WSTe (P-6m2, no. 187), I-on-Te substitution, 1/8 substitution by MACE-MPA-0+D3(BJ) (machine-learned potential) → ΔE_sub 0.3 eV